| compound | space group | case | functional | remark | ΔEf [eV atom⁻¹] | observed |
|---|---|---|---|---|---|---|
| Al2NP | P3m1 | - | PET-MAD-S 1.6+D3(BJ) (machine-learned potential) | - | -0.9 | - |
| W3MoSi8 | Immm | - | DFT-PBEsol | - | -0.5 | - |
| Nb2Ta2HfC5 | R-3m | - | DFT-PBEsol | doubtful: it includes the strain energy of another functional's geometry | -0.7 | - |
| HfPb3F10 | Pmmm | - | DFT (LDA) | doubtful: it includes the strain energy of another functional's geometry | -2.9 | - |
| ZrSc2As2Se2 | Pmmm | - | DFT-PBEsol | - | -1.3 | - |
| MoHfTaC3 | P3m1 | - | MACE-MPA-0 (machine-learned potential) | - | -0.5 | - |
| Rb2InGaSe4 | I-42m | - | DFT (LDA) | - | -0.9 | - |
| SnIn2Ag2Sb | P-4m2 | - | MACE-MPA-0 (machine-learned potential) | - | 0.0 | - |
| GeSb2S2Te2 | I-4m2 | - | DFT-PBE | doubtful: it includes the strain energy of another functional's geometry | 0.0 | - |
| ordered Ta0.25Nb0.75WMo | Cm | - | SevenNet-0 (machine-learned potential) | - | -0.2 | - |
| BPTe4 | I222 | - | PBE+D3(BJ) | - | 0.3 | - |
| B6Sb | R-3m | - | DFT-PBE | - | 0.0 | - |
| ordered In0.5Ga0.5AlO3 | R3 | - | DFT-PBE | - | -2.3 | - |
| TiCrCN | Cm | - | MACE-MPA-0 (machine-learned potential) | - | -0.8 | - |
| Sc2Ba3O5F2 | I4/mmm | - | DFT (LDA) | doubtful: it includes the strain energy of another functional's geometry | -3.7 | - |
| ordered Hf0.5Zr0.5SiS4 | I-4m2 | - | MACE-MPA-0 (machine-learned potential) | - | -1.0 | - |
| PTaO4 | Cmmm | - | MACE-MPA-0 (machine-learned potential) | - | -2.0 | - |
| TiSi3O8 | P-4 | - | optB86b-vdW | doubtful: it includes the strain energy of another functional's geometry | -2.9 | - |
| InBN2 | P-6m2 | - | SCAN | doubtful: it includes the strain energy of another functional's geometry | 1.2 | - |
| Os2CsS6 | Fd-3m | - | DFT-PBEsol | doubtful: it includes the strain energy of another functional's geometry | -0.1 | - |
| TiAl2BaO6 | P4/mmm | - | rSCAN | doubtful: it includes the strain energy of another functional's geometry | -2.9 | - |
| ReSSe | R3m | - | RPBE | doubtful: it includes the strain energy of another functional's geometry | -0.1 | - |
| ordered GeS0.2Se0.8 | Immm | - | PET-MAD-S 1.6 (machine-learned potential) | - | -0.1 | - |
| Nb2TaN3 | I4/mmm | - | DFT-PBEsol | - | -1.2 | - |
| CGSe | P4/mmm | - | MACE-MPA-0 (machine-learned potential) | - | -0.2 | CuGaSe2 (I-42d): formation enthalpy -316.6 kJ/mol |
| ordered Sn0.5Ge0.5Te2 | Cmmm | - | DFT-PBE | - | 0.2 | - |
| ordered GaSe0.75S0.25 | P3m1 | P3m1 order with 0% unlike pairs | PBEsol+D3 | doubtful: it includes the strain energy of another functional's geometry | -0.6 | - |
| PbLa2 | P63/mmc | - | DFT-PBE | - | -0.5 | - |
| SnIn | P63/mmc | - | DFT-PBEsol | - | 0.1 | - |
| GePSe3 | P21/c | - | DFT-PBEsol | doubtful: it includes the strain energy of another functional's geometry | -0.1 | - |
| Ag3In | Cm | - | PET-MAD-S 1.6 (machine-learned potential) | - | 0.0 | - |
| VTi3B4 | Pm | - | LAK | doubtful: it includes the strain energy of another functional's geometry | -0.9 | - |